Relaxed structures from a DFT study of As on N's site at the threading edge (a-type) dislocation in AlN (P63mc)

They can include metastable forms and reference structures, such as a clean host or a free molecule. Learned potentials proposed many of the starting structures, and made any amorphous part.

The defect in the dipole's cell (Al340AsN339, charge +2), relaxed in r2SCAN:
680
Lattice="26.4386 0 -0.0002 1.6211 26.9622 -0.0001 0 0 9.9566" pbc="T T T"
Al 25.538 24.545 0.001
As 23.655 21.004 1.632
N 8.992 9.049 1.815
N 23.647 19.045 1.81
N 22.172 0.126 1.915
N 18.891 0.18 1.91
N 25.487 0.243 1.905
N 2.372 0.424 1.902
N 15.571 0.371 1.905
N 5.688 0.599 1.9
N 12.255 0.573 1.901
N 8.972 0.67 1.901
N 20.56 2.806 1.902
N 23.794 2.816 1.902
N 0.631 2.928 1.899
N 17.314 2.895 1.901
N 3.948 3.1 1.898
N 14.01 3.077 1.9
N 7.308 3.305 1.9
N 10.656 3.298 1.901
N 19.007 5.512 1.894
N 22.182 5.473 1.893
N 25.366 5.514 1.894
N 2.155 5.639 1.896
N 15.802 5.633 1.897
N 5.453 5.852 1.903
N 12.515 5.852 1.904
N 8.984 6.238 1.93
N 20.663 8.189 1.882
N 23.723 8.183 1.882
N 17.624 8.284 1.881
N 26.775 8.269 1.882
N 3.341 8.448 1.877
N 14.636 8.46 1.877
N 6.22 8.733 1.852
N 11.765 8.742 1.852
N 22.2 10.893 1.874
N 25.182 10.94 1.874
N 19.225 10.965 1.873
N 1.694 11.104 1.874
N 16.284 11.136 1.873
N 4.6 11.349 1.867
N 13.383 11.37 1.866
N 7.494 11.603 1.852
N 10.489 11.609 1.851
N 20.738 13.64 1.866
N 23.68 13.614 1.867
N 17.817 13.814 1.871
N 26.605 13.763 1.872
N 3.075 13.996 1.874
N 14.909 14.035 1.871
N 5.999 14.216 1.867
N 11.984 14.231 1.865
N 8.992 14.295 1.863
N 22.227 16.304 1.854
N 25.105 16.408 1.865
N 19.33 16.475 1.866
N 1.563 16.645 1.879
N 16.428 16.711 1.874
N 4.495 16.857 1.876
N 13.487 16.887 1.872
N 7.485 16.967 1.872
N 10.496 16.976 1.871
N 20.876 19.105 1.854
N 26.442 19.273 1.886
N 18.014 19.375 1.873
N 2.925 19.492 1.882
N 15.052 19.543 1.878
N 5.936 19.621 1.88
N 12.034 19.644 1.878
N 8.985 19.672 1.879
N 19.991 21.936 1.891
N 27.471 22.038 1.91
N 16.832 22.14 1.893
N 4.23 22.215 1.895
N 7.394 22.313 1.89
N 10.545 22.333 1.888
N 13.689 22.273 1.889
N 22.142 24.393 1.94
N 25.499 24.487 1.936
N 18.73 24.636 1.91
N 2.431 24.718 1.906
N 15.43 24.837 1.9
N 5.72 24.886 1.899
N 8.963 24.975 1.896
N 12.187 24.958 1.896
Al 18.915 2.007 2.481
Al 22.175 1.965 2.484
Al 25.458 2.061 2.48
Al 2.329 2.222 2.479
Al 15.62 2.174 2.48
Al 5.661 2.403 2.478
Al 12.296 2.379 2.478
Al 8.98 2.484 2.477
Al 20.583 4.618 2.479
Al 23.781 4.627 2.479
Al 0.571 4.728 2.479
Al 17.375 4.702 2.479
Al 3.846 4.889 2.48
Al 14.116 4.871 2.48
Al 7.209 5.095 2.498
Al 10.762 5.09 2.499
Al 19.109 7.314 2.479
Al 22.19 7.274 2.479
Al 25.278 7.313 2.48
Al 1.91 7.431 2.481
Al 16.058 7.43 2.48
Al 4.912 7.616 2.482
Al 13.069 7.618 2.482
Al 7.74 7.919 2.487
Al 10.249 7.926 2.489
Al 20.689 9.98 2.477
Al 23.704 9.973 2.477
Al 17.698 10.08 2.476
Al 26.709 10.061 2.478
Al 3.231 10.241 2.475
Al 14.752 10.26 2.473
Al 6.134 10.505 2.47
Al 11.855 10.516 2.469
Al 8.994 10.745 2.467
Al 19.225 12.748 2.473
Al 22.199 12.667 2.474
Al 25.183 12.716 2.476
Al 1.692 12.889 2.475
Al 16.294 12.931 2.471
Al 4.606 13.13 2.473
Al 13.386 13.156 2.47
Al 7.517 13.349 2.473
Al 10.474 13.357 2.472
Al 20.721 15.403 2.47
Al 23.688 15.366 2.478
Al 26.628 15.532 2.475
Al 17.806 15.6 2.471
Al 3.098 15.776 2.477
Al 14.901 15.826 2.471
Al 6.024 15.983 2.476
Al 11.969 16.002 2.473
Al 8.996 16.06 2.474
Al 22.208 18.033 2.476
Al 25.122 18.145 2.485
Al 19.353 18.248 2.469
Al 1.547 18.417 2.483
Al 16.473 18.503 2.474
Al 4.477 18.635 2.479
Al 7.479 18.744 2.475
Al 13.512 18.669 2.474
Al 10.504 18.754 2.474
Al 21.273 20.781 2.55
Al 26.093 20.969 2.544
Al 18.309 21.145 2.471
Al 2.724 21.26 2.472
Al 15.21 21.324 2.473
Al 5.852 21.4 2.475
Al 12.098 21.427 2.473
Al 8.979 21.454 2.474
Al 20.302 23.697 2.49
Al 27.289 23.823 2.487
Al 17.007 23.921 2.478
Al 4.135 23.999 2.479
Al 7.368 24.101 2.476
Al 10.57 24.122 2.475
Al 13.772 24.061 2.475
Al 22.124 26.286 2.484
Al 18.795 26.435 2.484
Al 25.489 26.366 2.476
Al 2.383 26.517 2.482
Al 15.485 26.633 2.478
Al 5.693 26.682 2.478
Al 8.966 26.774 2.476
Al 12.213 26.758 2.476
Al 23.839 23.867 2.606
N 7.707 7.829 4.339
N 10.28 7.83 4.339
N 6.137 10.478 4.35
N 11.852 10.486 4.349
N 8.994 10.715 4.323
N 7.524 13.331 4.347
N 10.466 13.336 4.346
N 20.707 15.374 4.348
N 22.215 17.961 4.319
N 25.077 18.142 4.344
N 19.367 18.227 4.345
N 18.923 2.01 4.393
N 22.177 1.967 4.395
N 25.457 2.082 4.387
N 2.325 2.248 4.388
N 15.625 2.193 4.391
N 5.661 2.427 4.391
N 12.295 2.401 4.393
N 8.98 2.504 4.392
N 20.586 4.622 4.383
N 23.78 4.635 4.383
N 0.565 4.744 4.382
N 17.383 4.708 4.384
N 3.838 4.91 4.385
N 14.124 4.887 4.387
N 7.221 5.126 4.392
N 10.748 5.12 4.393
N 19.117 7.308 4.371
N 22.191 7.272 4.372
N 25.273 7.313 4.371
N 1.894 7.425 4.368
N 16.075 7.417 4.368
N 4.88 7.593 4.36
N 13.102 7.59 4.361
N 20.689 9.97 4.365
N 23.707 9.966 4.365
N 17.695 10.063 4.364
N 26.713 10.05 4.365
N 3.235 10.225 4.362
N 14.748 10.238 4.362
N 19.213 12.728 4.358
N 22.199 12.656 4.359
N 25.194 12.705 4.361
N 1.706 12.876 4.362
N 16.28 12.909 4.361
N 4.618 13.113 4.359
N 13.373 13.134 4.357
N 23.698 15.348 4.354
N 26.638 15.524 4.359
N 17.794 15.58 4.358
N 3.101 15.769 4.364
N 14.891 15.807 4.361
N 6.028 15.972 4.359
N 8.993 16.049 4.356
N 11.96 15.988 4.357
N 1.5 18.43 4.369
N 16.481 18.488 4.366
N 4.458 18.631 4.371
N 7.472 18.74 4.367
N 10.501 18.749 4.366
N 13.514 18.66 4.366
N 21.431 20.771 4.392
N 18.365 21.145 4.385
N 2.677 21.269 4.379
N 15.231 21.325 4.38
N 5.834 21.406 4.38
N 12.103 21.431 4.377
N 8.974 21.459 4.376
N 20.351 23.716 4.409
N 27.276 23.849 4.397
N 17.028 23.935 4.393
N 4.121 24.015 4.391
N 7.362 24.115 4.385
N 10.571 24.135 4.383
N 13.78 24.074 4.386
N 22.154 26.247 4.404
N 25.483 26.368 4.385
N 2.375 26.544 4.393
N 18.81 26.452 4.399
N 5.688 26.704 4.39
N 15.491 26.653 4.392
N 8.965 26.793 4.388
N 12.214 26.776 4.389
N 25.909 21.062 4.462
N 23.908 23.583 4.468
Al 5.445 5.865 4.939
Al 12.527 5.862 4.939
Al 8.989 6.298 4.858
Al 8.994 8.99 4.937
Al 20.887 19.074 4.948
Al 18.878 0.215 4.974
Al 22.176 0.175 4.978
Al 25.51 0.307 4.974
Al 15.561 0.404 4.971
Al 2.388 0.468 4.97
Al 5.697 0.628 4.966
Al 12.251 0.598 4.965
Al 8.974 0.692 4.963
Al 20.557 2.836 4.969
Al 17.307 2.923 4.966
Al 23.798 2.852 4.968
Al 0.64 2.968 4.965
Al 3.954 3.135 4.962
Al 14.006 3.105 4.962
Al 7.311 3.335 4.955
Al 10.655 3.326 4.955
Al 19.008 5.526 4.962
Al 22.182 5.489 4.964
Al 25.366 5.532 4.962
Al 15.808 5.645 4.957
Al 2.151 5.657 4.957
Al 20.662 8.186 4.964
Al 23.723 8.181 4.964
Al 17.624 8.275 4.963
Al 26.775 8.264 4.964
Al 3.338 8.435 4.963
Al 14.641 8.444 4.962
Al 6.226 8.699 4.952
Al 11.761 8.705 4.952
Al 19.213 10.944 4.964
Al 22.197 10.876 4.966
Al 25.19 10.922 4.966
Al 1.708 11.083 4.964
Al 16.271 11.114 4.961
Al 4.617 11.324 4.96
Al 13.369 11.344 4.959
Al 7.509 11.572 4.957
Al 10.479 11.578 4.956
Al 20.719 13.604 4.965
Al 23.685 13.578 4.969
Al 26.625 13.731 4.967
Al 17.796 13.787 4.961
Al 3.098 13.97 4.964
Al 14.889 14.008 4.96
Al 6.019 14.191 4.962
Al 11.969 14.207 4.959
Al 8.995 14.275 4.958
Al 22.199 16.221 4.971
Al 25.122 16.344 4.978
Al 19.309 16.444 4.96
Al 1.581 16.621 4.972
Al 16.41 16.684 4.962
Al 4.513 16.835 4.968
Al 13.474 16.866 4.963
Al 7.494 16.952 4.964
Al 10.494 16.961 4.962
Al 26.4 19.242 4.998
Al 18.024 19.347 4.966
Al 2.919 19.475 4.98
Al 15.053 19.527 4.967
Al 5.938 19.612 4.971
Al 12.034 19.635 4.966
Al 8.987 19.665 4.967
Al 20.054 21.908 4.965
Al 16.847 22.138 4.967
Al 27.523 22.08 4.988
Al 4.239 22.224 4.973
Al 7.4 22.32 4.969
Al 10.549 22.338 4.967
Al 13.693 22.276 4.967
Al 22.063 24.438 5.004
Al 25.614 24.613 4.995
Al 18.716 24.659 4.98
Al 2.467 24.768 4.981
Al 5.734 24.912 4.971
Al 15.425 24.857 4.97
Al 8.969 24.993 4.967
Al 12.187 24.974 4.967
Al 23.578 18.8 5.1
Al 24.39 21.938 5.251
N 6.22 8.734 6.83
N 11.765 8.742 6.83
N 8.992 9.049 6.793
N 4.6 11.35 6.846
N 13.383 11.369 6.845
N 7.495 11.603 6.83
N 10.489 11.609 6.829
N 20.732 13.628 6.844
N 23.681 13.608 6.846
N 17.813 13.807 6.849
N 14.908 14.034 6.849
N 5.999 14.216 6.845
N 11.983 14.231 6.843
N 8.992 14.295 6.841
N 22.21 16.27 6.834
N 25.112 16.403 6.849
N 19.318 16.455 6.843
N 13.485 16.887 6.85
N 10.496 16.976 6.849
N 20.842 19.033 6.806
N 26.434 19.273 6.849
N 22.179 0.135 6.896
N 18.898 0.177 6.89
N 25.499 0.27 6.886
N 2.377 0.432 6.88
N 15.574 0.369 6.883
N 5.69 0.601 6.878
N 12.256 0.573 6.88
N 8.973 0.67 6.879
N 20.56 2.809 6.88
N 23.795 2.821 6.88
N 0.635 2.936 6.877
N 17.315 2.894 6.88
N 3.95 3.103 6.877
N 14.011 3.076 6.879
N 7.309 3.305 6.879
N 10.656 3.298 6.88
N 19.006 5.512 6.872
N 22.181 5.474 6.871
N 25.367 5.516 6.872
N 2.157 5.642 6.875
N 15.802 5.631 6.876
N 5.454 5.854 6.881
N 12.515 5.851 6.882
N 8.984 6.238 6.909
N 20.663 8.188 6.86
N 23.723 8.183 6.861
N 17.623 8.282 6.86
N 26.776 8.27 6.86
N 3.342 8.449 6.855
N 14.635 8.46 6.855
N 22.2 10.89 6.852
N 25.183 10.939 6.853
N 19.223 10.96 6.851
N 1.695 11.105 6.853
N 16.282 11.134 6.852
N 26.607 13.763 6.851
N 3.076 13.997 6.852
N 1.565 16.649 6.857
N 16.425 16.709 6.852
N 4.496 16.858 6.854
N 7.485 16.967 6.85
N 23.597 19.043 6.854
N 18.01 19.37 6.855
N 2.922 19.496 6.864
N 15.048 19.544 6.855
N 5.936 19.621 6.859
N 12.033 19.645 6.856
N 8.985 19.672 6.857
N 20.003 21.927 6.861
N 16.832 22.14 6.867
N 27.541 22.071 6.862
N 4.242 22.218 6.871
N 7.398 22.313 6.867
N 10.546 22.333 6.866
N 13.689 22.273 6.867
N 22.139 24.398 6.908
N 18.737 24.627 6.892
N 25.579 24.588 6.885
N 2.448 24.735 6.886
N 15.431 24.836 6.878
N 5.725 24.889 6.877
N 8.964 24.975 6.874
N 12.187 24.958 6.874
N 24.39 21.929 7.12
Al 6.134 10.505 7.448
Al 11.855 10.516 7.447
Al 8.994 10.745 7.445
Al 16.291 12.927 7.45
Al 13.385 13.156 7.448
Al 22.223 18.012 7.444
Al 25.072 18.176 7.448
Al 26.115 21.015 7.41
Al 23.921 23.763 7.436
Al 18.918 2.004 7.46
Al 22.174 1.967 7.462
Al 25.463 2.073 7.462
Al 2.331 2.227 7.458
Al 15.622 2.172 7.458
Al 5.662 2.404 7.456
Al 12.297 2.379 7.456
Al 8.981 2.484 7.455
Al 20.582 4.618 7.458
Al 23.781 4.63 7.458
Al 0.572 4.732 7.458
Al 17.376 4.7 7.457
Al 3.847 4.891 7.459
Al 14.116 4.87 7.459
Al 7.21 5.096 7.477
Al 10.762 5.09 7.477
Al 19.109 7.314 7.458
Al 22.19 7.274 7.457
Al 25.278 7.314 7.458
Al 1.911 7.432 7.46
Al 16.057 7.428 7.459
Al 4.913 7.617 7.46
Al 13.069 7.618 7.46
Al 7.74 7.92 7.465
Al 10.249 7.925 7.467
Al 20.689 9.979 7.455
Al 23.705 9.972 7.456
Al 17.697 10.078 7.454
Al 26.709 10.061 7.456
Al 3.232 10.242 7.454
Al 14.75 10.258 7.452
Al 19.221 12.742 7.451
Al 22.198 12.665 7.453
Al 25.185 12.715 7.454
Al 1.693 12.89 7.453
Al 4.606 13.13 7.451
Al 7.517 13.35 7.451
Al 10.474 13.356 7.45
Al 20.712 15.389 7.452
Al 23.689 15.364 7.453
Al 26.629 15.536 7.456
Al 17.796 15.59 7.45
Al 3.098 15.778 7.455
Al 14.898 15.825 7.45
Al 6.024 15.984 7.454
Al 11.967 16.002 7.451
Al 8.995 16.06 7.452
Al 19.331 18.218 7.454
Al 1.532 18.424 7.464
Al 16.465 18.501 7.452
Al 4.475 18.635 7.457
Al 7.479 18.743 7.454
Al 13.51 18.669 7.452
Al 10.503 18.753 7.452
Al 21.173 20.671 7.5
Al 18.296 21.141 7.455
Al 2.736 21.269 7.463
Al 15.208 21.324 7.451
Al 5.856 21.401 7.454
Al 12.098 21.427 7.451
Al 8.98 21.454 7.452
Al 20.326 23.693 7.475
Al 27.301 23.845 7.468
Al 17.01 23.92 7.457
Al 4.14 24.002 7.459
Al 7.37 24.101 7.455
Al 10.571 24.123 7.453
Al 13.772 24.061 7.453
Al 22.139 26.267 7.47
Al 18.801 26.431 7.462
Al 25.503 26.383 7.474
Al 2.387 26.529 7.462
Al 15.487 26.632 7.457
Al 5.695 26.684 7.457
Al 8.967 26.774 7.454
Al 12.214 26.758 7.454
Al 24.288 21.794 9.147
N 19.117 7.308 9.35
N 25.273 7.312 9.35
N 1.894 7.424 9.346
N 16.075 7.416 9.347
N 4.879 7.592 9.338
N 13.102 7.59 9.339
N 7.707 7.829 9.317
N 10.28 7.83 9.318
N 20.689 9.97 9.343
N 23.707 9.966 9.344
N 17.695 10.063 9.342
N 26.713 10.05 9.343
N 3.235 10.224 9.341
N 14.748 10.237 9.34
N 6.137 10.478 9.328
N 11.852 10.486 9.327
N 8.994 10.715 9.301
N 19.214 12.728 9.338
N 22.2 12.657 9.338
N 25.194 12.705 9.339
N 1.706 12.876 9.341
N 16.28 12.909 9.339
N 4.618 13.113 9.337
N 13.372 13.133 9.335
N 7.524 13.331 9.325
N 10.466 13.336 9.325
N 20.709 15.375 9.332
N 23.699 15.352 9.333
N 26.639 15.524 9.341
N 17.793 15.578 9.338
N 3.103 15.767 9.343
N 14.89 15.806 9.34
N 6.029 15.971 9.338
N 8.994 16.049 9.335
N 11.96 15.987 9.336
N 22.204 17.966 9.309
N 25.1 18.146 9.325
N 19.359 18.223 9.334
N 16.476 18.487 9.343
N 4.465 18.63 9.348
N 7.474 18.74 9.345
N 10.501 18.749 9.344
N 13.513 18.66 9.344
N 21.365 20.751 9.283
N 26.03 21.026 9.292
N 18.923 2.009 9.372
N 22.177 1.965 9.374
N 25.455 2.075 9.371
N 2.324 2.246 9.367
N 15.626 2.193 9.369
N 5.661 2.427 9.37
N 12.295 2.402 9.371
N 8.98 2.504 9.37
N 20.587 4.621 9.362
N 23.781 4.634 9.362
N 0.564 4.742 9.361
N 17.383 4.708 9.362
N 3.838 4.909 9.364
N 14.124 4.887 9.365
N 7.22 5.125 9.371
N 10.748 5.12 9.372
N 22.191 7.271 9.351
N 1.513 18.424 9.352
N 18.35 21.147 9.364
N 2.687 21.274 9.374
N 15.228 21.326 9.358
N 5.837 21.407 9.36
N 12.103 21.431 9.355
N 8.975 21.46 9.355
N 23.89 23.629 9.365
N 20.364 23.712 9.392
N 27.257 23.841 9.39
N 17.029 23.935 9.372
N 4.119 24.016 9.371
N 7.362 24.116 9.364
N 10.571 24.135 9.362
N 13.78 24.074 9.364
N 22.152 26.247 9.391
N 25.48 26.346 9.393
N 2.373 26.539 9.374
N 18.811 26.451 9.376
N 5.688 26.704 9.369
N 15.491 26.654 9.37
N 8.965 26.793 9.366
N 12.214 26.777 9.367
Al 8.989 6.298 9.837
Al 18.881 0.21 9.946
Al 22.174 0.168 9.949
Al 25.501 0.29 9.949
Al 15.562 0.402 9.947
Al 2.385 0.464 9.948
Al 5.696 0.627 9.944
Al 12.251 0.599 9.944
Al 8.974 0.692 9.942
Al 20.557 2.833 9.946
Al 23.798 2.849 9.946
Al 17.307 2.922 9.943
Al 0.638 2.964 9.944
Al 3.953 3.133 9.94
Al 14.007 3.105 9.94
Al 7.311 3.335 9.933
Al 10.655 3.326 9.933
Al 19.008 5.525 9.94
Al 22.182 5.488 9.942
Al 25.366 5.531 9.94
Al 15.808 5.645 9.935
Al 2.15 5.656 9.935
Al 5.444 5.864 9.917
Al 12.527 5.861 9.917
Al 20.662 8.186 9.942
Al 23.723 8.181 9.943
Al 17.624 8.275 9.942
Al 26.775 8.264 9.942
Al 3.338 8.434 9.941
Al 14.641 8.444 9.94
Al 6.226 8.699 9.931
Al 11.761 8.705 9.93
Al 8.993 8.99 9.916
Al 19.214 10.945 9.942
Al 22.198 10.877 9.943
Al 25.189 10.922 9.944
Al 1.708 11.083 9.942
Al 16.271 11.113 9.94
Al 4.617 11.324 9.939
Al 13.369 11.344 9.937
Al 7.509 11.572 9.935
Al 10.479 11.578 9.934
Al 20.72 13.605 9.943
Al 23.685 13.582 9.945
Al 26.625 13.733 9.944
Al 17.796 13.786 9.94
Al 3.099 13.969 9.942
Al 14.889 14.008 9.938
Al 6.02 14.191 9.94
Al 11.969 14.207 9.938
Al 8.995 14.275 9.937
Al 22.204 16.231 9.945
Al 19.308 16.442 9.942
Al 25.121 16.356 9.943
Al 1.583 16.621 9.948
Al 16.41 16.683 9.94
Al 4.514 16.834 9.946
Al 13.474 16.866 9.942
Al 7.494 16.952 9.942
Al 10.494 16.961 9.941
Al 23.588 18.891 9.929
Al 20.875 19.081 9.934
Al 18.016 19.349 9.943
Al 26.42 19.272 9.947
Al 15.051 19.528 9.946
Al 5.941 19.612 9.948
Al 12.034 19.636 9.945
Al 8.988 19.666 9.945
Al 20.048 21.904 9.936
Al 16.841 22.14 9.95
Al 27.488 22.055 9.949
Al 7.4 22.321 9.947
Al 10.548 22.339 9.945
Al 13.691 22.277 9.946
Al 22.119 24.414 9.944
Al 5.732 24.912 9.949
Al 15.426 24.857 9.948
Al 8.969 24.993 9.945
Al 12.187 24.975 9.945
Al 2.926 19.476 9.953
Al 4.239 22.226 9.953
Al 18.723 24.658 9.953
Al 2.452 24.757 9.954
